{"compound": "Fm-3m CaS(100) on Pnma Sb2S3(100)", "method": "r²SCAN+rVV10 with HSE06 band edges", "valence band discontinuity ΔEv (positive if higher in CaS) [eV]": 0.267, "conduction band discontinuity ΔEc (positive if higher in CaS) [eV]": 1.88}
{"compound": "Fm-3m LuS(100) on Pa-3 FeS2(100)", "method": "r²SCAN+rVV10 with HSE06 band edges", "remark": "this method failed a lab check: a barrier's change between two metals on one substrate", "n-type Schottky barrier [eV]": 0.596, "p-type Schottky barrier [eV]": 1.64}
{"compound": "tetragonal Ti₂N(210)/zircon-type TaBO₄(100)", "method": "r²SCAN+rVV10", "remark": "this method failed a lab check: work of separation", "separation work [J/m2]": 2.90}
{"compound": "cubic CsF(100)/tetragonal Ba₂CaWO₆(110)", "method": "r²SCAN+rVV10", "separation work [J/m2]": 1.35, "shortest film–substrate distance [Å]": 2.15, "interfacial dipole energy [eV]": -1.32}
{"compound": "trigonal Co₂AlSi₂(112̄0)/hexagonal InGaO₃(101̄2), fit 3", "method": "r²SCAN+rVV10 with HSE06 band edges", "remark": "this method failed a lab check: a barrier's change between two metals on one substrate", "n-type Schottky barrier [eV]": -0.229, "p-type Schottky barrier [eV]": 3.53}
{"compound": "rhombohedral CrBr₃(0001)/hexagonal MoS₂(0001)", "method": "r²SCAN+rVV10", "separation work [J/m2]": 0.258, "shortest film–substrate distance [Å]": 3.56, "interfacial dipole energy [eV]": -0.0444}
{"compound": "amorphous Al₀.₈Zr₀.₂O₁.₆/4H-SiC heterojunction", "method": "dielectric-dependent PBE0", "remark": "a learned potential made the glass", "calculated band-gap energy of the gate insulator [eV]": 6.92}
{"compound": "Fdd2 Ba3P4(010) on P63/mmc InSe(0001)", "method": "r²SCAN+rVV10 with HSE06 band edges", "valence band discontinuity ΔEv (positive if higher in Ba₃P₄) [eV]": 0.923, "conduction band discontinuity ΔEc (positive if higher in Ba₃P₄) [eV]": 0.872}
{"compound": "pyrite-type RuTe₂(100)/cubic SrTiO₃(100) heterojunction", "method": "r²SCAN+rVV10 with HSE06 band edges", "valence band discontinuity ΔEv (positive if higher in RuTe₂) [eV]": 1.40, "conduction band discontinuity ΔEc (positive if higher in RuTe₂) [eV]": -1.24}
{"compound": "Pt(001)/Li₂SiO₃(100) (lithium metasilicate type)", "method": "r²SCAN+rVV10", "interfacial spacing d [Å]": 2.26}
{"compound": "bcc Nb(100)/tetragonal BaSe₃(001)", "method": "r²SCAN+rVV10 with HSE06 band edges", "remark": "this method failed a lab check: a barrier's change between two metals on one substrate", "n-type Schottky barrier [eV]": 1.41, "p-type Schottky barrier [eV]": 0.450}
{"compound": "P21/c Ba3As14(010) on Fd-3m Ge(110)", "method": "r²SCAN+rVV10", "separation work [J/m2]": 1.02, "shortest film–substrate distance [Å]": 2.51, "interfacial dipole energy [eV]": -0.651}